First-principles data

Compound  Symmetry  Method  Remark  Electron effective mass m* [mₑ]
cubic MgTiRhTl  F-43m  r²SCAN  -  1.25
MgGaAlS2Te2  P1  DFT-LDA  -  0.21
BiSb3O8  C2  r²SCAN  -  0.74
BeZn2CdSe4  P-42m  r²SCAN  -  0.15
monoclinic BaSe3  Pc  MS-PBEl  doubtful: it relaxed to a cell whose proportions differ from the given one's by over 8%  0.65
monoclinic Ba4Tl3InBi4  Cm  optPBE-vdW  doubtful  0.25
triclinic NaLi5Cl3Br3  P1  r²SCAN  -  0.47
trigonal K2Ta2SeS3  P3m1  GGA-PBEsol  -  0.73
monoclinic CsLiMgO2  C2/m  GGA-PBEsol  -  0.38
trigonal TiZrPtSe6  P312  r2SCAN+rVV10  -  1.07
orthorhombic LuSbO4  Cmmm  r²SCAN  -  0.30
cubic CsKHgTe  F-43m  mBJ  -  0.42
Cs2TaOCl5  I4mm  DFT-LDA  doubtful  1.15
trigonal Cu2TiF6  P-31m  r²SCAN  doubtful  4.02
trigonal InGeTe3  P-31m  mTASK  -  0.18
rhombohedral RbTlI2  R3m  TASK  -  0.53
Cs2Bi2O5  P1  GGA-PBEsol  -  2.32
monoclinic Pb7Se2Te5  C2/m  HSE  doubtful  0.14
rhombohedral K4BeBi2  R-3m  HLE16  -  0.32
CsAgCaH4  I4mm  mTASK  -  1.81
orthorhombic TaBiV2O10  Amm2  PBEsol+U  -  1.43
TlTeS  P1  HSE  doubtful  0.31
SnSi5  I-4m2  MS2  -  0.29
orthorhombic Y2ScInN4  Pmm2  AK13  -  0.40
hexagonal KLiS  P-6m2  TASK  -  0.44
rhombohedral Na5H4F  R-3m  PBEsol+D3(BJ)  -  0.50
In6GaP7  R3m  GGA-PBEsol  -  0.06
rhombohedral Sr4GeSn  R-3m  GGA-PBEsol  -  0.49
Hf2SnSiO8  Cmm2  r²SCAN  -  0.61
rhombohedral SrBi2ZrO6  R3  TM  -  0.84
rhombohedral In3GaSe2S2  R3m  rVV10  doubtful: the gap is so narrow that the bands may be inverted  0.08
triclinic RbCdBiBr3Cl3  P1  SOGGA  doubtful  0.92